Task: estimate the r²SCAN+rVV10 result for one Ar atom in BPSG oxide with atomic ratios B/Si = 3/14 and P/Si = 2/14 (simulation cell Si$_{28}$B$_6$P$_4$O$_{75}$) (lowest-energy solute site in one amorphous cell, centred 3.11 Å from the nearest atom of the solute-free host, minimum solute–host separation r(Ar–O) = 3.14 Å) (remark: not checked against measurements; the glass is a bond-switching model).
Answer: dissolution energy (referenced to the free gas, negative if favorable) -0.26 eV and ΔZPE of dissolution 0.02 eV

Task: estimate the DD-PBE0 on r²SCAN geometries result for Cu_i in amorphous HfSiO$_4$ (+2 charge state, Fermi level at the middle of the gap, averaged over supercells using the most stable site in each) (remark: not checked against measurements; a learned potential made the glass).
Answer: solution energy relative to an isolated Cu atom -2.31 eV

Q: What does PBEsol on r²SCAN geometries give for an extra Al atom in amorphous TiSi (relaxed from the largest voids, mean over sites) (remark: not checked against measurements; a learned potential made the glass)?
A: The solution energy referenced to bulk Al is 0.59 eV.

Task: estimate the RPBE on r²SCAN geometries result for Ru_i in amorphous Ta$_{50}$Si$_{20}$N$_{30}$ (inserted into the largest voids, then relaxed, average over sites) (remark: not checked against measurements; a learned potential made the glass).
Answer: solution energy referenced to bulk Ru -0.13 eV

Q: What does r²SCAN+rVV10 give for one H2 molecule in SiOₓ (amorphous, x = 1.5, cell formula Si$_{44}$O$_{66}$) (lowest-energy solute site in one amorphous cell, centred 2.84 Å from the nearest atom of the solute-free host, minimum solute–host separation r(H–O) = 2.54 Å) (remark: not checked against measurements; the glass is a bond-switching model)?
A: The dissolution energy (referenced to the free gas, negative if favorable) is -0.13 eV and the ΔZPE of dissolution is 0.07 eV.

Q: What does PBEsol on r²SCAN geometries give for an added Ni atom in organosilicate glass (SiCOH), methyl-to-silicon ratio 2:3 (+1 charge state, Fermi level at the middle of the gap, averaged over supercells using the most stable site in each) (remark: not checked against measurements; the glass is a bond-switching model)?
A: The solution energy referenced to bulk Ni is 3.14 eV and the solution energy relative to an isolated Ni atom is -2.32 eV.

Task: estimate the optB86b-vdW on r²SCAN geometries result for a Ge-for-Ta substitution in tantalum disilicide (TaSi$_2$) (P6$_2$22) (remark: not checked against measurements).
Answer: dissolution energy of Ge with elemental bulk Ge and Ta as reference states 4.57 eV

Task: estimate the PBE0-D3(BJ) on r²SCAN+rVV10 geometries result for one Ne atom in amorphous silicon oxycarbide with 9% C and no H (modelled as Si42C10O64) (at one cell's lowest site, centred 2.92 Å from the nearest atom of the undisturbed glass, closest contact Ne to O 2.93 Å) (remark: not checked against measurements; the glass is a bond-switching model).
Answer: dissolution energy (referenced to the free gas, negative if favorable) -0.07 eV

Q: What does RPBE on rescaled r²SCAN geometries give for the V_Sc–O complex in scandium trialuminide (Al$_3$Sc) (Pm-3m) (O coordinated by 3 Al, vacancy formation energy included, O referenced to O$_2$ gas and removed Sc to elemental Sc) (remark: not checked against measurements)?
A: The energy of solution ΔE$_{sol}$ (ZPE not included) is -0.58 eV and the heat of solution with the ZPE correction calculated in r2SCAN is -0.54 eV.

Q: What does rev-vdW-DF2 on r²SCAN+rVV10 geometries give for one CO2 molecule in hydrogenated amorphous silicon carbonitride (SiCN:H) with 39% H (modelled as Si36N22C28H54) (at one cell's lowest site, centred 1.87 Å from the nearest atom of the undisturbed glass, closest contact O to H 2.57 Å) (remark: not checked against measurements; the glass is a bond-switching model; for the intact gas, which may also react with the glass)?
A: The dissolution energy (referenced to the free gas, negative if favorable) is -0.30 eV.

Q: What does RPBE on r²SCAN geometries give for a Ti substitutional in tantalum metal (Ta) (Im-3m) (remark: not checked against measurements)?
A: The solution energy of Ti relative to bulk Ti is 0.20 eV.

Q: What does RPBE on rescaled r²SCAN geometries give for the B–vacancy complex in aluminum (Al) (Fm-3m) (vacancy creation plus B insertion beside 5 Al, B$_2$H$_6$ dissociating to supply B and give off H$_2$) (remark: not checked against measurements)?
A: The energy of solution ΔE$_{sol}$ (ZPE not included) is 2.10 eV and the heat of solution with the ZPE correction calculated in r2SCAN is 1.76 eV.

Task: estimate the rev-vdW-DF2 on r²SCAN+rVV10 geometries result for one CH4 molecule in hydrogenated amorphous carbon (a-C:H) with 36% H (modelled as C96H54) (at one cell's lowest site, centred 2.8 Å from the nearest atom of the undisturbed glass, closest contact H to H 2.33 Å) (remark: not checked against measurements; the glass is a bond-switching model).
Answer: dissolution energy (referenced to the free gas, negative if favorable) -0.43 eV

Q: What does RPBE on rescaled r²SCAN geometries give for H trapped at a vacancy of Pd in Pd2Si (P-62m) (the lowest of the inequivalent Pd sites, H next to 2 Pd, including the vacancy's formation, H taken from H2 gas, removed Pd referred to the pure element) (remark: not checked against measurements)?
A: The energy of solution ΔE$_{sol}$ (ZPE not included) is 1.91 eV and the heat of solution with the ZPE correction calculated in r2SCAN is 1.95 eV.

Q: What does PBE0-D3(BJ) on r²SCAN+rVV10 geometries give for one Ne atom in H-containing amorphous SiBCN (8 at.% H, simulated as Si$_{28}$B$_{24}$N$_{54}$C$_8$H$_{10}$) (lowest-energy solute site in one amorphous cell, centred 3 Å from the nearest atom of the solute-free host, minimum solute–host separation r(Ne–H) = 3.00 Å) (remark: not checked against measurements; the glass is a bond-switching model)?
A: The dissolution energy (referenced to the free gas, negative if favorable) is -0.10 eV.

Q: What does DFT-r2SCAN give for the V_Si–N complex in titanium monosilicide (TiSi) (Pnma) (N coordinated by 5 Ti, vacancy formation energy included, N referenced to N$_2$ gas and removed Si to elemental Si) (remark: not checked against measurements)?
A: The energy of solution ΔE$_{sol}$ (ZPE not included) is 0.72 eV and the E$_{sol}$ (with ZPE) is 0.72 eV.

Task: estimate the r²SCAN+rVV10 result for one Xe atom in porous OSG (SiCOH) with CH3/Si = 2/3 (Si$_{27}$C$_{18}$O$_{45}$H$_{54}$ cell) (lowest-energy solute site in one amorphous cell, centred 3.01 Å from the nearest atom of the solute-free host, minimum solute–host separation r(Xe–H) = 3.25 Å) (remark: not checked against measurements; the glass is a bond-switching model).
Answer: dissolution energy (referenced to the free gas, negative if favorable) -0.25 eV and ΔZPE of dissolution 0.01 eV

Q: What does DFT-r2SCAN give for a Li-for-W substitution in tungsten carbide (WC) (P-6m2) (remark: not checked against measurements)?
A: The dissolution energy of Li with elemental bulk Li and W as reference states is 4.27 eV.

Q: What does rev-vdW-DF2 on r²SCAN+rVV10 geometries give for one N2 molecule in a-Si$_4$O$_5$N$_2$ (lowest-energy solute site in one amorphous cell, centred 2.74 Å from the nearest atom of the solute-free host, minimum solute–host separation r(N–O) = 2.71 Å) (remark: not checked against measurements; a learned potential made the glass)?
A: The dissolution energy (referenced to the free gas, negative if favorable) is 0.00 eV.

Task: estimate the optB86b-vdW on r²SCAN geometries result for a Cu-for-Nb substitution in diniobium nitride (Nb$_2$N) (P-31m) (remark: not checked against measurements).
Answer: dissolution energy of Cu with elemental bulk Cu and Nb as reference states 2.62 eV

Q: What does DFT-r2SCAN give for an excess Cu atom dissolved in porous OSG (SiCOH) at two methyl groups per three Si (-1 charge state, Fermi level at the middle of the gap, averaged over supercells using the most stable site in each) (remark: not checked against measurements; the glass is a bond-switching model)?
A: The solution energy referenced to bulk Cu is 4.12 eV and the solution energy relative to an isolated Cu atom is 0.22 eV.

Task: estimate the r²SCAN+rVV10 on rescaled r²SCAN geometries result for B trapped at a vacancy of Al in CoAl (Pm-3m) (B next to 8 Co and 6 Al, including the vacancy's formation, B taken from α-rhombohedral B, removed Al referred to the pure element) (remark: not checked against measurements; run without spin, though r2SCAN would give the crystal moments).
Answer: energy of solution ΔE$_{sol}$ (ZPE not included) 2.22 eV

Task: estimate the RPBE on rescaled r²SCAN geometries result for N trapped at a vacancy of Al in RhAl (Pm-3m) (N next to 4 Al and 1 Rh, one Rh atom moved from its own site to a site of Al, including the vacancy's formation, N taken from N2 gas, removed Al referred to the pure element) (remark: not checked against measurements).
Answer: energy of solution ΔE$_{sol}$ (ZPE not included) 4.73 eV and heat of solution with the ZPE correction calculated in r2SCAN 4.76 eV

Task: estimate the RPBE on r²SCAN geometries result for Mo on Nb's site in NbC (Fm-3m) (remark: not checked against measurements; the ideal crystal is unstable in this method).
Answer: dissolution energy of Mo with elemental bulk Mo and Nb as reference states 1.46 eV

Q: What does r²SCAN+rVV10 on r²SCAN geometries give for Bi_i in amorphous SiO$_2$ (+3 charge state, Fermi level at the middle of the gap, averaged over supercells using the most stable site in each) (remark: not checked against measurements; a learned potential made the glass)?
A: The solution energy referenced to bulk Bi is 6.52 eV and the solution energy relative to an isolated Bi atom is 3.97 eV.

Task: estimate the PBEsol on r²SCAN geometries result for Rh_i in amorphous Ni$_{50}$Zr$_{50}$ (inserted into the largest voids, then relaxed, average over sites) (remark: not checked against measurements; a learned potential made the glass).
Answer: solution energy referenced to bulk Rh -0.99 eV and saddle-point solution energy of the lowest-barrier hop vs. bulk Rh -0.10 eV

Task: estimate the DFT-r2SCAN result for O in an interstitial position in rhodium metal (Rh) (Fm-3m) (preferred site, O with 4 Rh nearest neighbors, H$_2$O as O source and H$_2$ as by-product) (remark: this method missed its lab check on heats of solution).
Answer: energy of solution ΔE$_{sol}$ (ZPE not included) 3.53 eV and E$_{sol}$ (with ZPE) 3.33 eV

Task: estimate the RPBE on r²SCAN geometries result for an extra Ag atom in amorphous Ru80P20 (relaxed from the largest voids, mean over sites) (remark: not checked against measurements; a learned potential made the glass).
Answer: solution energy referenced to bulk Ag 1.71 eV and saddle-point solution energy of the lowest-barrier hop vs. bulk Ag 3.32 eV

Task: estimate the DD-PBE0 on r²SCAN geometries result for Cd_i in amorphous InGaZnO$_4$ (+2 charge state, Fermi level at the middle of the gap, averaged over supercells using the most stable site in each) (remark: not checked against measurements; a learned potential made the glass; the glass settled further in some cells).
Answer: solution energy relative to an isolated Cd atom -3.23 eV

Task: estimate the PBEsol on r²SCAN geometries result for an extra Mo atom in amorphous TiN (relaxed from the largest voids, mean over sites) (remark: not checked against measurements; a learned potential made the glass; the glass settled further at some sites).
Answer: solution energy referenced to bulk Mo 0.52 eV

Task: estimate the r²SCAN+rVV10 result for one CO2 molecule in densified amorphous SiO$_2$ network (lowest-energy solute site in one amorphous cell, centred 2.66 Å from the nearest atom of the solute-free host, minimum solute–host separation r(C–O) = 2.73 Å) (remark: not checked against measurements; the glass is a bond-switching model).
Answer: dissolution energy (referenced to the free gas, negative if favorable) -0.30 eV and ΔZPE of dissolution 0.03 eV

Task: estimate the r²SCAN on r²SCAN+rVV10 geometries result for one H2O molecule in a-Si$_2$N$_2$O (lowest-energy solute site in one amorphous cell, centred 2.23 Å from the nearest atom of the solute-free host, minimum solute–host separation r(H–N) = 1.69 Å) (remark: not checked against measurements; a learned potential made the glass; for the intact gas, which may also react with the glass).
Answer: dissolution energy (referenced to the free gas, negative if favorable) -0.49 eV